Computed values

Crystal & System & Theory & Ground-state Bader charge of Cd [e] & Change in Cd Bader charge relative to the perfect crystal [e] \\
\hline
CdTe (cadmium telluride) & H interstitial (H$_\text{i}$), charge -1, atom: Cd with 1 H at 1.95 Å, 4 Te at 2.84 to 3.33 Å and 1 Cd at 3.35 Å, 2.0 Å from the defect & r²SCAN & 0.66 & 0.06 \\